When In(C2H8N2)3³⁺ (aq) (octahedral, singlet, ligand bound by 6 amine N; ligand, in any protonation state: ethylenediamine) is calculated with B3LYP-D4/C-PCM with 12 explicit outer waters, the dav(In–N_amine) is 2.291 angstrom, the number of hydrogen bonds donated to outer-sphere water molecules is 7 and the hydrogen-bond number NHB (donor: outer waters, acceptor: solute) is 0.00.